Simulation summary

Crystal, Symmetry, Case, Functional, Remark, ΔE_f [eV]
KH3O2, P21/c, "neutral O vacancy (6-fold site), 24-atom cell, from the pure elements", DFT (LDA), doubtful: it includes the strain energy of another functional's geometry, 4.7
CaZrIr2, P4/mmm, "neutral Zr-on-Ir antisite, 32-atom cell, from the pure elements", DFT (LDA), doubtful: it includes the strain energy of another functional's geometry, 2.0
Au4 Ge1 Mg5, P4/mmm, "neutral V_Mg center (site 3 of 3), 40-atom cell, from the pure elements", BEEF-vdW, doubtful: it includes the strain energy of another functional's geometry, 0.8
Cu1 Nb1 Se2, P6₃mc, "neutral V_Nb center, 32-atom cell, from the pure elements", MACE-MPA-0 (machine-learned potential), -, 2.4
FrSrF3, Pm-3m, "neutral Kr interstitial, 35-atom cell, from the pure elements", PET-MAD-S 1.6 (machine-learned potential), -, 2.3
Cu1 In5 S4 Se4, P4̄2m, "neutral V_In center (next to 4 Se), 28-atom cell, from the pure elements", DFT-PBEsol, doubtful, 3.2
I4 Mg1 V1, -, "neutral Vac_I center (next to 2 Mg and 1 V) in a sheet, 36-atom cell, from the pure elements", r2SCAN+D3(BJ), doubtful: it includes the strain energy of another functional's geometry, 3.7
Ag1 La5 Sn2, I4/mmm, "neutral La_Sn center, 32-atom cell, from the pure elements", r2SCAN+SOC, doubtful: it includes the strain energy of another functional's geometry, 2.6